DFT results

surface reaction SiCl₃OH_ads → SiCl₂OH_ads + Cl_ads on tetragonal MoSi₂(110) terminated by both Mo and Si atoms | harmonic transition-state theory on RPBE//rev-vdW-DF2 | log₁₀ of the forward rate constant kf (s⁻¹) at 200 °C: 12.3 | log₁₀ of the forward rate constant kf (s⁻¹) at 300 °C: 12.3 | log₁₀ of the forward rate constant kf (s⁻¹) at 400 °C: 12.3 | log10 kb (s⁻¹ per site, unit coverages) at 300 °C: 7.9 | log10 of the reactive sticking probability at 300 °C: -2.5
the reaction BH3* → BH2* + H* on Rh(211) precovered with 1.7 acac per nm², 1.78 nm² cell, acac: acetylacetonate | harmonic transition-state theory on RPBE//rev-vdW-DF2 | log₁₀ of the forward rate constant kf (s⁻¹) at 200 °C: 11.9 | log₁₀ of the forward rate constant kf (s⁻¹) at 300 °C: 12.2 | log₁₀ of the forward rate constant kf (s⁻¹) at 400 °C: 12.4
reaction Ru(Me-amd)2(CO)2* + O* → Ru(Me-amd)(CO)2* + CH3NC(CH3)(O)NCH3* on Ru(0001), Me-amd: N,N'-dimethylacetamidinate | harmonic transition-state theory on rev-vdW-DF2 (remark: this method missed its lab check on barriers; the saddle is only one stage's, and another may be higher; the barrier may be far too high, as the path may not begin at the reactant's lowest pose; DFT didn't follow the whole path) | log10 of the forward reaction rate per site in s⁻¹ at unit coverages and 200 °C: -12.0 | log10 of the forward reaction rate per site in s⁻¹ at unit coverages and 300 °C: -7.7 | log10 of the forward reaction rate per site in s⁻¹ at unit coverages and 400 °C: -4.6
acac dissociation from adsorbed Al(acac)I2 to AlI₂* + acac* on Al-terminated Ni₂Al₃(101̄1), acac: acetylacetonate | harmonic transition-state theory on RPBE//rev-vdW-DF2 (remark: DFT didn't follow the whole path) | log₁₀ of the forward rate constant kf (s⁻¹) at 200 °C: 6.8 | log₁₀ of the forward rate constant kf (s⁻¹) at 300 °C: 8.0 | log₁₀ of the forward rate constant kf (s⁻¹) at 400 °C: 8.8 | log10 kb (s⁻¹ per site, unit coverages) at 300 °C: 5.4 | log10 of the reactive sticking probability at 300 °C: -4.2
Mo((CH₃)₃CN)2Cl₂* → Mo((CH₃)₃CN)2Cl* + Cl* over Mo(110) at 24.0 preadsorbed B per nm², surface cell area 1.75 nm² | harmonic transition-state theory on RPBE//rev-vdW-DF2 (remark: an adsorbed state may be short-lived; the barrier may be far too high, as the path may not begin at the reactant's lowest pose; the search may have missed a lower arrangement of the layer; no saddle was found on the path; may be too fast, as any rise to the separated fragments isn't counted) | log₁₀ of the forward rate constant kf (s⁻¹) at 200 °C: 9.1 | log₁₀ of the forward rate constant kf (s⁻¹) at 300 °C: 10.3 | log₁₀ of the forward rate constant kf (s⁻¹) at 400 °C: 11.1
Ni(CH₂CHCH₂)₂* dissociation to Ni(CH₂CHCH₂)(CH₂CCH₂)* + H* on the (100) face of Ni-terminated δ-Ni₂Si, axes chosen so that b < a < c, carrying 13.4 Si per nm², surface cell area 1.05 nm² | harmonic transition-state theory on RPBE//rev-vdW-DF2 (remark: the surface itself rearranges; the barrier may be far too high, as the path may not begin at the reactant's lowest pose; DFT didn't follow the whole path; may be too fast, as any rise to the separated fragments isn't counted) | log₁₀ of the forward rate constant kf (s⁻¹) at 200 °C: -8.0 | log₁₀ of the forward rate constant kf (s⁻¹) at 300 °C: -4.5 | log₁₀ of the forward rate constant kf (s⁻¹) at 400 °C: -2.0
on Ir(111), the step Ir(cyclo-CCHCHCHCH)(CO)₂(a) → Ir(CO)₂(a) + cyclo-CCHCHCHCH(a) | harmonic transition-state theory on optB88-vdW//rev-vdW-DF2 (remark: the same calculation in rev-vdW-DF2 missed its lab check on barriers; an adsorbate's ring lies on the surface, and has nearly left its metal) | log₁₀ of the forward rate constant kf (s⁻¹) at 200 °C: 5.7 | log₁₀ of the forward rate constant kf (s⁻¹) at 300 °C: 7.1 | log₁₀ of the forward rate constant kf (s⁻¹) at 400 °C: 8.1
reaction Hf(NH3)Cp2Cl2* → Hf(HCl)(NH2)Cp2Cl* on Hf/N-terminated HfN(100) | harmonic transition-state theory on r2SCAN+rVV10//rev-vdW-DF2 (remark: the same calculation in rev-vdW-DF2 missed its lab check on barriers; the barrier may be far too high, as the path may not begin at the reactant's lowest pose; only an estimate, as no saddle converged) | log₁₀ of the forward rate constant kf (s⁻¹) at 200 °C: -7.6 | log₁₀ of the forward rate constant kf (s⁻¹) at 300 °C: -4.0 | log₁₀ of the forward rate constant kf (s⁻¹) at 400 °C: -1.4
the reaction CH3N(CH3)CH2CHN(CH3)CH3* → CH3N(CH3)CHCH2* + N(CH3)2* on Al-terminated NiAl(100) | harmonic transition-state theory on RPBE//rev-vdW-DF2 | log₁₀ of the forward rate constant kf (s⁻¹) at 200 °C: 7.1 | log₁₀ of the forward rate constant kf (s⁻¹) at 300 °C: 8.3 | log₁₀ of the forward rate constant kf (s⁻¹) at 400 °C: 9.2 | log10 kb (s⁻¹ per site, unit coverages) at 300 °C: -8.0
the reaction Ru(Me-amd)2(CO)2* → Ru(Me-amd)(CO)2* + Me-amd* on Al-terminated RuAl(100) precovered with 1.9 Me-amd per nm², 1.61 nm² cell, Me-amd: N,N'-dimethylacetamidinate | harmonic transition-state theory on RPBE//rev-vdW-DF2 (remark: DFT didn't follow the whole path; may be too fast, as any rise to the separated fragments isn't counted; the reactant is unbound in this method, so this means little) | log₁₀ of the forward rate constant kf (s⁻¹) at 200 °C: 9.0 | log₁₀ of the forward rate constant kf (s⁻¹) at 300 °C: 9.7 | log₁₀ of the forward rate constant kf (s⁻¹) at 400 °C: 10.1
TiF₄* + H* → TiF₃* + HF* reaction on the (131) facet of C54-phase TiSi₂ (Si/Ti-terminated, a < b < c) | harmonic transition-state theory on optB88-vdW//rev-vdW-DF2 (remark: the same calculation in rev-vdW-DF2 missed its lab check on barriers; the saddle is only one stage's, and another may be higher; DFT didn't follow the whole path) | log10 of the forward reaction rate per site in s⁻¹ at unit coverages and 200 °C: -0.1 | log10 of the forward reaction rate per site in s⁻¹ at unit coverages and 300 °C: 2.4 | log10 of the forward reaction rate per site in s⁻¹ at unit coverages and 400 °C: 4.2 | log10 kb (s⁻¹ per site, unit coverages) at 300 °C: 7.9
reaction cyclo[CH2CH2CH2CHCH]* → cyclo[CH2CH2CHCHCH]* + H* on Mo/N-terminated β-Mo2N(001) | harmonic transition-state theory on rev-vdW-DF2 (remark: this method missed its lab check on barriers) | log₁₀ of the forward rate constant kf (s⁻¹) at 200 °C: 11.3 | log₁₀ of the forward rate constant kf (s⁻¹) at 300 °C: 11.5 | log₁₀ of the forward rate constant kf (s⁻¹) at 400 °C: 11.7 | log10 kb (s⁻¹ per site, unit coverages) at 300 °C: 6.1 | log10 of the reactive sticking probability at 300 °C: 0.0
surface step ZrI₄* + AlH₂* → AlH₂I* + ZrI₃* at the Al-terminated (110) facet of D0_23-type ZrAl₃ | harmonic transition-state theory on optB88-vdW//rev-vdW-DF2 (remark: the same calculation in rev-vdW-DF2 missed its lab check on barriers) | log10 of the forward reaction rate per site in s⁻¹ at unit coverages and 200 °C: 3.7 | log10 of the forward reaction rate per site in s⁻¹ at unit coverages and 300 °C: 5.3 | log10 of the forward reaction rate per site in s⁻¹ at unit coverages and 400 °C: 6.4 | log10 kb (s⁻¹ per site, unit coverages) at 300 °C: 5.5
reaction Al(N(CH3)2)(Cp)* → Al(Cp)* + N(CH3)2* on Al/Cu-terminated η2-CuAl(001) (axes b < c < a) | harmonic transition-state theory on r2SCAN+rVV10//rev-vdW-DF2 (remark: the same calculation in rev-vdW-DF2 missed its lab check on barriers; no saddle was found on the path) | log₁₀ of the forward rate constant kf (s⁻¹) at 200 °C: 5.2 | log₁₀ of the forward rate constant kf (s⁻¹) at 300 °C: 6.8 | log₁₀ of the forward rate constant kf (s⁻¹) at 400 °C: 8.0 | log10 kb (s⁻¹ per site, unit coverages) at 300 °C: 13.1
the reaction WO2Cl2* → WOCl2* + O* on Si-terminated tetragonal WSi2(112) precovered with 4.0 N(CH3)2 per nm², 1.24 nm² cell | harmonic transition-state theory on rev-vdW-DF2 (remark: this method missed its lab check on clean surfaces' barriers; the surface itself rearranges; the layer rearranges into a higher form than its reference, and a lower one may exist; may be too fast, as any rise to the separated fragments isn't counted) | log₁₀ of the forward rate constant kf (s⁻¹) at 200 °C: 2.9 | log₁₀ of the forward rate constant kf (s⁻¹) at 300 °C: 4.6 | log₁₀ of the forward rate constant kf (s⁻¹) at 400 °C: 5.9
reaction Cu(hfac)2* → Cu(CF3C(O)CC(CF3)O)(hfac)* + H* on Al-terminated θ-CuAl2(001) precovered with 2.7 C2H5 per nm², 1.83 nm² cell, hfac: hexafluoroacetylacetonate | harmonic transition-state theory on r2SCAN+rVV10//rev-vdW-DF2 (remark: the same calculation in rev-vdW-DF2 missed its lab check on clean surfaces' barriers; the surface itself rearranges; it may split as it lands; a lower path, on which other bonds change too, may exist; may be too fast, as any rise to the separated fragments isn't counted; further bonds break past the saddle) | log₁₀ of the forward rate constant kf (s⁻¹) at 200 °C: -16.5 | log₁₀ of the forward rate constant kf (s⁻¹) at 300 °C: -11.3 | log₁₀ of the forward rate constant kf (s⁻¹) at 400 °C: -7.6
surface step Si₃H₈(ads) → SiH₃SiH₂(ads) + SiH₃(ads) on Ni/Si-terminated NiSi(111) with a preadsorbed PF₃ coverage of 2.6 nm⁻², surface cell area 1.16 nm² | harmonic transition-state theory on rev-vdW-DF2 (remark: this method missed its lab check on clean surfaces' barriers; an adsorbed state may be short-lived; the layer rearranges into a higher form than its reference, and a lower one may exist; a lower path, on which other bonds change too, may exist) | log₁₀ of the forward rate constant kf (s⁻¹) at 200 °C: 1.2 | log₁₀ of the forward rate constant kf (s⁻¹) at 300 °C: 3.0 | log₁₀ of the forward rate constant kf (s⁻¹) at 400 °C: 4.2
surface decomposition of CH₃NCH* to CH₃NC* + H* on the Si termination of Mo₅Si₃(110) | harmonic transition-state theory on optB88-vdW//rev-vdW-DF2 (remark: the same calculation in rev-vdW-DF2 missed its lab check on barriers; the barrier may be too low, as DFT didn't follow the whole path; a much lower path may exist) | log₁₀ of the forward rate constant kf (s⁻¹) at 200 °C: 3.3 | log₁₀ of the forward rate constant kf (s⁻¹) at 300 °C: 5.4 | log₁₀ of the forward rate constant kf (s⁻¹) at 400 °C: 6.8 | log10 kb (s⁻¹ per site, unit coverages) at 300 °C: 6.2
the reaction Pt(CH3)2(CO)2* → Pt(CH2)(CH3)(CO)2* + H* on Si-terminated PtSi(011) (axes b < a < c) precovered with 5.7 I per nm², 1.58 nm² cell | harmonic transition-state theory on r2SCAN+rVV10//rev-vdW-DF2 (remark: the same calculation in rev-vdW-DF2 missed its lab check on clean surfaces' barriers; the surface itself rearranges; may be too fast, as any rise to the separated fragments isn't counted) | log₁₀ of the forward rate constant kf (s⁻¹) at 200 °C: -13.4 | log₁₀ of the forward rate constant kf (s⁻¹) at 300 °C: -9.0 | log₁₀ of the forward rate constant kf (s⁻¹) at 400 °C: -5.9 | log10(sr) at 300 °C, with sr the reactive sticking coefficient without blocking by the layer: -21.9
dissociation of adsorbed Co(CO)₃(NO) into adsorbed Co(CO)₂(NO) and CO on Si-terminated CoSi₂(111) with 5.4 preadsorbed Co atoms per nm², surface cell area 1.12 nm² | harmonic transition-state theory on RPBE//rev-vdW-DF2 (remark: an adsorbed state may be short-lived; it may split as it lands; no saddle was found on the path; may be too fast, as any rise to the separated fragments isn't counted) | log₁₀ of the forward rate constant kf (s⁻¹) at 200 °C: 13.0 | log₁₀ of the forward rate constant kf (s⁻¹) at 300 °C: 13.1 | log₁₀ of the forward rate constant kf (s⁻¹) at 400 °C: 13.1
the reaction Si2H6* → SiH3SiH2* + H* on Si-terminated TaSi2(10-12) precovered with 7.9 CH3 per nm², 1.53 nm² cell | harmonic transition-state theory on optB88-vdW//rev-vdW-DF2 (remark: the same calculation in rev-vdW-DF2 missed its lab check on clean surfaces' barriers; the surface itself rearranges; an adsorbed state may be short-lived; it may split as it lands; the layer has a lower arrangement that the search missed; the layer rearranges into a higher form than its reference, and a lower one may exist; the barrier may be too low, as DFT didn't follow the whole path) | log₁₀ of the forward rate constant kf (s⁻¹) at 200 °C: 5.7 | log₁₀ of the forward rate constant kf (s⁻¹) at 300 °C: 6.5 | log₁₀ of the forward rate constant kf (s⁻¹) at 400 °C: 7.0
NbF₅* → NbF₄* + F* on NbSi₂(101̄2), Si-terminated, 6.5 CH₃ nm⁻² precoverage, surface cell area 1.53 nm² | harmonic transition-state theory on optB88-vdW//rev-vdW-DF2 (remark: the same calculation in rev-vdW-DF2 missed its lab check on clean surfaces' barriers; the surface itself rearranges; an adsorbed state may be short-lived; the layer rearranges into a higher form than its reference, and a lower one may exist; may include a further rebuilding of the surface; only an estimate, as no saddle converged; may be too fast, as any rise to the separated fragments isn't counted) | log₁₀ of the forward rate constant kf (s⁻¹) at 200 °C: -0.7 | log₁₀ of the forward rate constant kf (s⁻¹) at 300 °C: 1.1 | log₁₀ of the forward rate constant kf (s⁻¹) at 400 °C: 2.3